{"compound": "KLiMg3O4", "space_group": "Cm", "method": "PBEsol", "formation energy [eV/atom]": -2.33}
{"compound": "Co2Fe2PtNi3", "space_group": "I4mm", "method": "LDA", "density of states within about 0.2 eV of the Fermi level [states/eV per atom]": 1.074, "spin polarisation near the Fermi level [%]": -57.53, "largest spin moment on one atom [μB]": 2.535}
{"compound": "Pd3Co2In2", "space_group": "C2/m", "system": "+3% biaxial strain in the (100) plane, other dimensions held", "method": "PBEsol", "magnetic moment [μB/atom]": 0.49}
{"compound": "Li2CoCrO4", "space_group": "C2/m", "system": "+1% uniaxial strain along [001]", "method": "HSE06", "computed band gap [eV]": 3.75}
{"compound": "TiV2CrC4", "space_group": "R3m", "system": "+1.5% biaxial strain in the (0001) plane", "method": "r2SCAN", "computed band gap [eV]": 0.00}
{"compound": "Ce2O2Te", "space_group": "I4/mmm", "method": "PBEsol", "magnetic moment [μB/atom]": 0.40}
{"compound": "Sc4Bi2PSe", "space_group": "P4/mmm", "method": "PBEsol", "remark": "without LO-TO splitting", "highest zone-center phonon [cm-1]": 270}
{"compound": "Y3Co4As4", "space_group": "Immm", "method": "HSE06", "volume [Å³/atom]": 16.5}